* intermediate of the gas-phase ligand exchange ScCp2Cl + Al(CH3)3 → Sc(CH3)Cp2 + Al(CH3)2Cl, S = 0, new bonds formed and old bonds not yet broken: ωB97X-D3(BJ) entropy minus the summed entropies of the isolated reactants, all at 1 bar and 298 K -214.7 J/(mol K), Hirshfeld partial charge summed over the first reactant's atoms 0.13 e
* the reactant complex of the gas-phase protolysis Rh(NH2)2Cl + NH3 → Rh(NH2)3 + HCl, singlet: ωB97X-D3(BJ) entropy minus the summed entropies of the isolated reactants, all at 1 bar and 298 K -135.8 J/(mol K), Hirshfeld partial charge summed over the first reactant's atoms -0.23 e
* post-reaction complex of the gas-phase protolysis Pt(CH<sub>3</sub>O)F<sub>5</sub> + CH<sub>3</sub>OH → Pt(CH<sub>3</sub>O)<sub>2</sub>F<sub>4</sub> + HF, triplet electronic state: ωB97X-D3(BJ) (remark: a species has a lower, rearranged form) entropy minus the summed entropies of the isolated reactants, all at 1 bar and 298 K -150.4 J/(mol K)
* an intermediate of the gas-phase ligand exchange VCl4 + AlI3 → VCl3I + AlClI2, doublet, with both the old and the new bonds, off the path: ωB97X-D3(BJ) entropy minus the summed entropies of the isolated reactants, all at 1 bar and 298 K -161.6 J/(mol K), Hirshfeld partial charge summed over the first reactant's atoms 0.04 e, fragment spin population of reactant 1 0.99
* pre-reaction complex of the gas-phase ligand exchange Rh(CH<sub>3</sub>)<sub>2</sub>Cl + Al(CH<sub>3</sub>)<sub>3</sub> → Rh(CH<sub>3</sub>)<sub>3</sub> + Al(CH<sub>3</sub>)<sub>2</sub>Cl, in the singlet electronic state: ωB97X-D3(BJ) entropy minus the summed entropies of the isolated reactants, all at 1 bar and 298 K -203.4 J/(mol K), r(Rh–Al) for the extra bond linking the two reactants 2.53 angstrom, MBO of the extra Rh–Al bond between the two reactants 0.21, r(Rh–C) for the extra bond linking the two reactants 2.57 angstrom, MBO of the extra Rh–C bond between the two reactants 0.20, Hirshfeld partial charge summed over the first reactant's atoms 0.15 e
* the reactant complex of the gas-phase abstraction Hf(CH3O)4 + F → Hf(CH3O)3(HCHO) + HF, doublet: ωB97X-D3(BJ) entropy minus the summed entropies of the isolated reactants, all at 1 bar and 298 K -108.9 J/(mol K), r(Hf–F) for the extra bond linking the two reactants 1.96 angstrom, MBO of the extra Hf–F bond between the two reactants 0.86, Hirshfeld partial charge summed over the first reactant's atoms 0.32 e, fragment spin population of reactant 1 1.00
* gas-phase PtCl2(CO)2···In(CH3)3 adduct formed prior to ligand exchange to Pt(CH3)Cl(CO)2 and In(CH3)2Cl, spin multiplicity 1: ωB97X-D3(BJ) entropy minus the summed entropies of the isolated reactants, all at 1 bar and 298 K -178.2 J/(mol K), Hirshfeld partial charge summed over the first reactant's atoms 0.25 e
* RhCl(PF3)···H2S precursor complex on the gas-phase oxidative-addition pathway to RhH(SH)Cl(PF3), triplet spin state: ωB97X-D3(BJ) entropy minus the summed entropies of the isolated reactants, all at 1 bar and 298 K -122.4 J/(mol K), Hirshfeld partial charge summed over the first reactant's atoms -0.20 e, fragment spin population of reactant 1 1.88
* an intermediate of the gas-phase ligand exchange NiCl2 + AlI3 → NiClI + AlClI2, triplet, with both the old and the new bonds: ωB97X-D3(BJ) (ωB97X-V for some structures) entropy minus the summed entropies of the isolated reactants, all at 1 bar and 298 K -150.3 J/(mol K)
* the reactant complex of the gas-phase oxidative addition Rh(EtCp)(CO) + H2O → RhH(EtCp)(OH)(CO), singlet: ωB97X-D3(BJ) entropy minus the summed entropies of the isolated reactants, all at 1 bar and 298 K -141.1 J/(mol K), Hirshfeld partial charge summed over the first reactant's atoms -0.17 e
* intermediate formed when SnH<sub>2</sub>Cl<sub>2</sub> undergoes gas-phase ligand exchange with AlH<sub>3</sub> to yield SnH<sub>3</sub>Cl and AlH<sub>2</sub>Cl, S = 0, new bonds formed and old bonds not yet broken: ωB97X-D3(BJ) entropy minus the summed entropies of the isolated reactants, all at 1 bar and 298 K -139.5 J/(mol K), r(Sn–Al) for the extra bond linking the two reactants 3.18 angstrom, MBO of the extra Sn–Al bond between the two reactants 0.15, Hirshfeld partial charge summed over the first reactant's atoms 0.13 e
* reactant complex of the gas-phase ligand exchange NbCp(CO)4 + AlCl3 → NbCl(CO)4 + AlCpCl2, in the singlet electronic state: ωB97X-D3(BJ) entropy minus the summed entropies of the isolated reactants, all at 1 bar and 298 K -180.4 J/(mol K), r(O–Al) for the extra bond linking the two reactants 1.93 angstrom, MBO of the extra O–Al bond between the two reactants 0.55, Hirshfeld partial charge summed over the first reactant's atoms 0.30 e
* reactant complex of the gas-phase abstraction Si(CH3)3(N(CH3)2) + Br → Si(CH3)3(N(CH2)(CH3)) + HBr, total electron spin 1/2: ωB97X-D3(BJ) entropy minus the summed entropies of the isolated reactants, all at 1 bar and 298 K -126.3 J/(mol K), r(N–Br) for the extra bond linking the two reactants 2.52 angstrom, MBO of the extra N–Br bond between the two reactants 0.41, Hirshfeld partial charge summed over the first reactant's atoms 0.24 e, fragment spin population of reactant 1 0.42
* the reactant complex of the gas-phase protolysis Ta(N(CH3)2)5 + H2O2 → Ta(N(CH3)2)4(OOH) + HN(CH3)2, singlet: ωB97X-D3(BJ) entropy minus the summed entropies of the isolated reactants, all at 1 bar and 298 K -182.2 J/(mol K), Hirshfeld partial charge summed over the first reactant's atoms -0.07 e
* reactant complex of the gas-phase abstraction Ru(CH2CHCHCH2)(PhEt) + O → Ru(cyclo[C(CH2CH2)CHCHCHCHCH])(CH2CHCHCH2) + OH, triplet; PhEt: ethylbenzene: ωB97X-D3(BJ) entropy minus the summed entropies of the isolated reactants, all at 1 bar and 298 K -92.6 J/(mol K), r(Ru–O) for the extra bond linking the two reactants 1.72 angstrom, MBO of the extra Ru–O bond between the two reactants 1.62, Hirshfeld partial charge summed over the first reactant's atoms 0.41 e, fragment spin population of reactant 1 1.48
* pre-reaction complex of the gas-phase ligand exchange ZrHF<sub>3</sub> + AlH<sub>3</sub> → ZrH<sub>2</sub>F<sub>2</sub> + AlH<sub>2</sub>F, in the singlet electronic state: ωB97X-D3(BJ) entropy minus the summed entropies of the isolated reactants, all at 1 bar and 298 K -153.5 J/(mol K), r(Zr–Al) for the extra bond linking the two reactants 2.67 angstrom, MBO of the extra Zr–Al bond between the two reactants 0.51, r(Zr–H) for the extra bond linking the two reactants 2.16 angstrom, MBO of the extra Zr–H bond between the two reactants 0.29, r(H–Al) for the extra bond linking the two reactants 1.66 angstrom
* the reactant complex of the gas-phase abstraction Ru(Me-amd)2(CO)2 + OH → Ru(CH3NC(CH3)NCH2)(Me-amd)(CO)2 + H2O, doublet; Me-amd: N,N'-dimethylacetamidinate: ωB97X-D3(BJ) entropy minus the summed entropies of the isolated reactants, all at 1 bar and 298 K -129.8 J/(mol K), r(N–O) for the extra bond linking the two reactants 2.28 angstrom, MBO of the extra N–O bond between the two reactants 0.27, Hirshfeld partial charge summed over the first reactant's atoms 0.16 e, fragment spin population of reactant 1 0.26
* Nb(OH)2F3···H2O precursor complex on the gas-phase protolysis pathway to Nb(OH)3F2 + HF, spin multiplicity 1: ωB97X-D3(BJ) entropy minus the summed entropies of the isolated reactants, all at 1 bar and 298 K -138.9 J/(mol K), Hirshfeld partial charge summed over the first reactant's atoms -0.19 e
* encounter complex of the gas-phase oxidative addition Rh(Me-amd)(CO) + SiH<sub>2</sub>Cl<sub>2</sub> -> RhH(Me-amd)(SiHCl<sub>2</sub>)(CO), singlet; Me-amd: N,N'-dimethylacetamidinate: ωB97X-D3(BJ) entropy minus the summed entropies of the isolated reactants, all at 1 bar and 298 K -174.5 J/(mol K), r(Rh–Cl) for the extra bond linking the two reactants 2.39 angstrom, MBO of the extra Rh–Cl bond between the two reactants 0.47, Hirshfeld partial charge summed over the first reactant's atoms 0.09 e
* ReCl<sub>4</sub>I···AlClI<sub>2</sub> product complex formed by gas-phase ligand exchange between ReCl<sub>5</sub> and AlI<sub>3</sub>, triplet electronic state: ωB97X-D3(BJ) entropy minus the summed entropies of the isolated reactants, all at 1 bar and 298 K -176.3 J/(mol K), r(Cl–Al) for the extra bond linking the two reactants 2.24 angstrom, MBO of the extra Cl–Al bond between the two reactants 0.73, Hirshfeld partial charge summed over the first reactant's atoms 0.06 e, fragment spin population of reactant 1 1.74
* product complex of the gas-phase abstraction MoCp2Cl2 + H → MoCp2Cl + HCl, total electron spin 1/2: ωB97X-D3(BJ) entropy minus the summed entropies of the isolated reactants, all at 1 bar and 298 K -84.6 J/(mol K), Hirshfeld partial charge summed over the first reactant's atoms -0.10 e, fragment spin population of reactant 1 1.00
* the reactant complex of the gas-phase reaction HfCp2Cl2 + Si(NH2)4 → Hf(NHSi(NH2)3)Cp2Cl + HCl, singlet; second reactant: a molecular model of an amino group; surface modeled: silicon nitride: ωB97X-D3(BJ) entropy minus the summed entropies of the isolated reactants, all at 1 bar and 298 K -183.1 J/(mol K), Hirshfeld partial charge summed over the first reactant's atoms -0.13 e
* product-side complex of the vapor-phase ligand exchange Ti(CH<sub>3</sub>)Cl<sub>3</sub> + Al(N(CH<sub>3</sub>)<sub>2</sub>)3 → Ti(N(CH<sub>3</sub>)<sub>2</sub>)(CH<sub>3</sub>)Cl<sub>2</sub> + Al(N(CH<sub>3</sub>)<sub>2</sub>)2Cl, in the singlet electronic state: ωB97X-D3(BJ) entropy minus the summed entropies of the isolated reactants, all at 1 bar and 298 K -209.4 J/(mol K), r(Ti–N) for the extra bond linking the two reactants 2.14 angstrom, MBO of the extra Ti–N bond between the two reactants 0.61, Hirshfeld partial charge summed over the first reactant's atoms -0.21 e
* product complex of the gas-phase protolysis Ru(CH3)Cp(CO)2 + CH3OH → Ru(CH3O)(CH3)(CO)2 + CpH, in the singlet electronic state: ωB97X-D3(BJ) entropy minus the summed entropies of the isolated reactants, all at 1 bar and 298 K -147.7 J/(mol K), Hirshfeld partial charge summed over the first reactant's atoms 0.20 e